{"formula": "bare TiN(100) versus amorphous SiO2 with 4.1 OH per nm²", "case": "initial uptake of MoOCl4 after the inhibitor butanethiol (100 Pa; a full layer wherever it stays), precursor pressure at the surface 10 Pa", "xc": "transition-state theory on r2SCAN+rVV10 (no better than guessing on published processes)", "remark": "this method missed its lab check on sticking probabilities; first steps on ideal surfaces, not a film's selectivity; one patch of a glass that a learned potential made; the limits are for a further step that takes 1 s or no time; the slab has a lower form; this approach missed its lab check on selectivity; uptake on TiN(100) is rough", "lower-bound log₁₀ uptake-rate ratio, TiN(100)/SiO2, at 250 °C": -17.3, "lower-bound log₁₀ uptake-rate ratio, TiN(100)/SiO2, at 400 °C": -16.4, "lower-bound log₁₀ uptake-rate ratio, TiN(100)/SiO2, at 550 °C": -15.9, "upper limit of the common logarithm of the ratio of the uptake rate on the (100) surface of TiN to that on SiO2 at 250 °C": -11.8, "upper limit of the common logarithm of the ratio of the uptake rate on the (100) surface of TiN to that on SiO2 at 400 °C": -9.6, "upper limit of the common logarithm of the ratio of the uptake rate on the (100) surface of TiN to that on SiO2 at 550 °C": -8.0}